[PBEsol] Ga2InN3 (R3, No. 146), -0.8% uniaxial strain along [0001]: mean electron mass = 0.10 m_e
[PBEsol] AlAsO4 (P3121, No. 152): mean electron mass = 0.50 m_e
[PBEsol] Sn2GeSi3N8 (Pm, No. 6), +0.75% biaxial strain in the (001) plane: mean electron mass = 0.31 m_e
[PBEsol] Y3AlO6 (R3, No. 146): mean electron mass = 0.49 m_e
[MS2] InGa4AlN6 (P3m1, No. 156), -2% uniaxial strain along [0001]: mean electron mass = 0.16 m_e
[PBE] Bi2TaSbO8 (Cm), +1.5% biaxial strain in the (010) plane, other dimensions held: mean electron mass = 1.03 m_e
[optB88-vdW] ScInSi2O7 (C2, No. 5): mean electron mass = 0.54 m_e
[PBEsol] Sr2AlNbO6 (P4/mmm, No. 123): mean electron mass = 0.82 m_e
[PBEsol] Ga4PAs2Sb (I-42m): mean electron mass = 0.04 m_e
[LDA] Lu2GaScO6 (P-6m2), +3% uniaxial strain along [1-100]: mean electron mass = 0.86 m_e
[GFN1-xTB (tight binding)] HfTi3O8 (Cmmm, No. 65), -0.75% biaxial strain in the (010) plane (remark: doubtful): mean electron mass = 1.37 m_e
[rSCAN] B1 KBr: mean electron mass = 0.38 m_e; vs experimental value: electron mass = 0.7 m_e (polaron mass, cyclotron resonance)
[PBE] Ba2SnTiO6 (Amm2, No. 38), +1% uniaxial strain along [001]: mean electron mass = 0.44 m_e
[LAK] La2YAl3O9 (P4/mmm): mean electron mass = 0.53 m_e
[PBEsol] BaSrTi2O6 (I4mm, No. 107), +2% uniaxial strain along [100]: mean electron mass = 0.57 m_e
[LDA] Sc2InN3 (P-3m1, No. 164), -1% uniaxial strain along [0001]: mean electron mass = 0.52 m_e
[r²SCAN] Ba2SrSO6 (Fm-3m, No. 225): mean electron mass = 0.51 m_e
[PBE+rVV10L] h-BN (P63/mmc, No. 194), -3% biaxial strain in the (0001) plane: mean electron mass = 0.60 m_e
[LDA] Sc3InAl2N6 (Cm, No. 8), +1.5% biaxial strain in the (001) plane (remark: doubtful): mean electron mass = 0.49 m_e
[PBEsol] Bi2ScAlO6 (P4/mmm, No. 123), at 10 GPa: mean electron mass = 0.15 m_e
[rev-vdW-DF2] 3R-MoTe2 (R3m): mean electron mass = 0.54 m_e
[LDA] HgZn2S3 (P3m1, No. 156), +1% biaxial strain in the (0001) plane, other dimensions held: mean electron mass = 0.09 m_e
[PBE+D3(BJ)] Hf3Zr2S10 (P-3m1): mean electron mass = 0.66 m_e
[PBE] ZrTiO4 (C2/m, No. 12): mean electron mass = 0.80 m_e